Simulation summary

## TaMnIr2 [Pmmm], at 2 GPa
MGGAC results
remark: not the ground state; doubtful: the run may have ended in a false, metastable or unconverged electronic or spin state
N(E) within ~0.4 eV of E<sub>F</sub>: 0.637 states/eV per atom
degree of spin polarisation around E<sub>F</sub>: 2.14 %
largest atomic spin magnetic moment: 3.304 μ_B

## V<sub>3</sub>InO<sub>7</sub> [P2<sub>1</sub>/m]
PBE+U results
largest atomic spin magnetic moment: 1.880 μ_B

## Na<sub>2</sub>AlCoO<sub>4</sub> [P2/m]
PBEsol results
enthalpy of formation: -2.01 eV/atom

## RuCo<sub>8</sub> [I4/mmm]
MACE-MPA-0 (machine-learned potential) results
enthalpy of formation: 0.08 eV/atom

## BiTe (bismuth monotelluride) [P6<sub>3</sub>/mmc]
OFR2 results
average v<sub>F</sub>: 4.644 10⁵ m/s

## Co<sub>5</sub>Fe [Cmmm]
PBEsol+SOC results
net spin moment: 1.78 Bohr magnetons per atom

## CaGeTe<sub>2</sub> [P4/mmm]
PBEsol results
atomic volume: 28.6 A^3/atom

## NaFeSb2O6 [R3], on the lattice of NaFeBi2O6
HSE06 results
net spin moment: 0.50 Bohr magnetons per atom

## AlGa<sub>4</sub>NP<sub>4</sub> [P1], -2.4% biaxial strain in (001), no Poisson relaxation
AK13 results
reciprocal of the direction-averaged inverse hole effective mass: 0.477 m_e

## NbMoSeTe<sub>3</sub> [P-6m2], -2.25% [1-100] uniaxial strain
vdW-DF-cx results
N(E) within ~0.4 eV of E<sub>F</sub>: 0.564 states/eV per atom

## Zn<sub>3</sub>PdGa<sub>2</sub>Al<sub>3</sub> [P-62m]
PET-MAD-S 1.6 (machine-learned potential) results
atomic volume: 15.9 A^3/atom

## MgScIr<sub>4</sub> [F-43m], uniaxial strain ∥ [111]: +1%, transverse dimensions constant
HSE06 results
theoretical bandgap energy: 0.00 eV

## C<sub>7</sub>H<sub>8</sub>S [P2<sub>1</sub>]
r2SCAN+D3(BJ) results
length of lattice vector a: 5.492 angstrom
length of lattice vector b: 4.827 angstrom
length of lattice vector c: 12.44 angstrom
volumetric mass density: 1.260 g/cm^3
mean nearest-neighbor separation: 1.137 angstrom
angle between the a and c axes of the conventional cell: 96.94 °

## MnFe2PdNi2 [Pmmm]
PBEsol+DMFT results
largest local d moment surviving at long times in the paramagnet: 3.133 μ_B
largest equal-time local magnetic moment of any d shell: 3.401 μ_B

## Cr<sub>4</sub>BC [I422], biaxially strained by -0.8% in the (001) plane
M11-L results
N(E) within ~0.2 eV of E<sub>F</sub>: 0.738 states/eV per atom

## BaCaSn<sub>2</sub>O<sub>6</sub> [P4/mmm]
r2SCAN results
enthalpy of formation: -2.43 eV/atom